Simulation summary

| formula | space group | case | functional | remark | result |
|---|---|---|---|---|---|
| hydroxylated (001) surface of anatase TiO2 with 4.7 terminal OH groups per nm² | - | surface O atom (bonded to H and 2 Ti; 1.1 Å below the adsorbate-free surface's top heavy atom) beside the adsorbed product of the step O-TiCl3* + H2O → O-TiCl2(OH)* + HCl (earlier: TiCl4 binds at O-H and loses Cl as HCl), adsorbed at a surface density of 0.78 × 10¹⁴ per cm² | r²SCAN on r²SCAN+rVV10 geometries | the real surface's full reconstruction is left out; the product may have lower forms | Bader charge of O (ground state) -1.29 e; Bader charge of O (with the core hole, counting its charge) -0.83 e |
| alpha-quartz GeO2 | P3121 | Al on Ge's site next to a vacancy of O, charge +1 | r²SCAN | - | Bader charge of O (one atom 4.7 Å from the defect's centre) -1.23 e; Bader charge of O (one atom 4.8 Å from the defect's centre) -1.37 e; Bader charge of Ge (one atom 4.8 Å from the defect's centre) 2.50 e; Bader charge of O (one atom 5.2 Å from the defect's centre) -1.28 e; Bader charge of Ge (one atom 6.2 Å from the defect's centre) 2.50 e |
| monoclinic HfO2 | P21/c | Ca on Hf's site next to interstitial Cu, charge -1, atom: O with 1 Cu at 1.97 Å, 2 Hf at 2.04 to 2.10 Å and 1 Ca at 2.30 Å, 2.0 Å from the defect | r²SCAN | - | Bader charge of O (ground state) -1.29 e; change in the Bader charge of O (from the perfect crystal) 0.01 e |
| hydroxylated α-Al2O3(0001) (15.3 bridging OH/nm²) | - | surface O atom (bonded to 2 Al, and to Al of the adsorbate; 0.1 Å below the adsorbate-free surface's top heavy atom; one of 2 alike) beside the adsorbed product of the step O-H* + O-AlMe(OiPr)* → (O)2Al(OiPr)* + CH4 (earlier: AlMe2(OiPr) monomer binds at O-H and loses Me as CH4), adsorbed at a surface density of 0.73 × 10¹⁴ per cm² | r²SCAN on r²SCAN+rVV10 geometries | the product may have lower forms | Bader charge of O (ground state) -1.65 e; Bader charge of O (with the core hole, counting its charge) -0.92 e; range of the initial-state O 1s shifts over the like atoms (highest less lowest) 0.05 eV |
| hexagonal La2O3 | - | Ge_La–Zr_La center, charge state +2 | r²SCAN | - | Bader charge of O (one atom 3.8 Å from the defect's centre) -1.40 e; Bader charge of O (mean over 2 atoms 4.4 Å from the defect's centre) -1.39 e; Bader charge of O (one atom 5.2 Å from the defect's centre) -1.40 e |